compound	space group	method	result
BiOTi2	Immm	r2SCAN	formation enthalpy -1.36 eV/atom
CuRhSr2	R3m	r2SCAN+rVV10	net magnetization 0.00 μB per atom
MgPt2Si(10-10)	P63/mmc	r2SCAN	work function 4.50 eV
YSn2O3Cl	P4/nmm	r2SCAN+rVV10	volumetric mass density 5.63 g cm⁻³; formation energy with respect to competing phases 53 meV/atom; atomization energy per atom 5.31 eV/atom